Calculated properties

## RhNi2Al3 [P-3m1]
SevenNet-l3i5 (machine-learned potential) results
bulk elastic modulus: 165 GPa

## Pt-Au-Al compound Pt2AuAl [P4/mmm]
HSE06 results
bulk elastic modulus: 213 GPa

## V-W-Rh-Au compound VWRhAu [Pmmm]
MACE-MPA-0 (machine-learned potential) results
bulk elastic modulus: 236 GPa

## Ta2NbAu [P4/mmm]
GGA-PBEsol results
bulk elastic modulus: 205 GPa

## Ru1 S1 Sb1 [P21/c]
r²SCAN results
bulk elastic modulus: 143 GPa

## Cu3 P1 Se4 [P-43m]
GGA-PBEsol results
bulk elastic modulus: 73 GPa

## IrCu [R-3m]
PET-OMAD-S (machine-learned potential) results
bulk elastic modulus: 259 GPa

## yttrium scandium aluminum nitride YSc2Al3N6 [P-3m1]
GGA-PBEsol results
bulk elastic modulus: 217 GPa

## tin sulfide Sn4S5 [I4/m]
HSE06 results
bulk elastic modulus: 50 GPa

## Ca-Pt-Sn compound Ca2Pt2Sn [Immm]
PET-MAD-S 1.6 (machine-learned potential) results
bulk elastic modulus: 77 GPa

## IrRu3 [P63/mmc]
PET-OMAD-S (machine-learned potential) results
bulk elastic modulus: 337 GPa

## Ta-Au-Co compound TaAuCo [P63/mmc]
r²SCAN results
bulk elastic modulus: 228 GPa

## Bi3 Br1 O4 [P4/mmm]
BEEF-vdW results
bulk elastic modulus: 59 GPa

## Ti-Ru-Al compound TiRu5Al4 [P4/mmm]
GGA-PBEsol results
bulk elastic modulus: 222 GPa

## Cd5 S2 Te3 [Imm2]
PET-OMat-S+D3(BJ) (machine-learned potential) results
bulk elastic modulus: 45 GPa

## YInV2O8 [I-4]
SevenNet-0 (machine-learned potential) results
bulk elastic modulus: 137 GPa